DFT results

TASK run on C_O with added H near the a-Al2O3/a-In3GaZn2O8 interface, 0.3 Å into the a-Al2O3 from interface 1 (remark: one site in one model; the passivant doesn't stay bonded at the defect; includes a wider rearrangement of the stack; an unsure charge correction; the same calculation in HSE06 missed its lab check) finished: transition level above valence band of amorphous In3GaZn2O8 (+7/+5) = 1.04 eV
TASK run on N_i near the a-HfO2/a-In3GaZn2O8 interface, 0.6 Å into the amorphous In3GaZn2O8 from interface 2, bonded to 2 O at charge +3, bonded to 2 Hf + 1 In + 1 O at charge -1 (remark: one site in one model; a metastable level in HSE06; the glass itself may hold the carrier; includes a wider rearrangement of the stack; not converged with the cell's size; the same calculation in HSE06 missed its lab check) finished: transition level above valence band of amorphous In3GaZn2O8 (+2/0) = 0.80 eV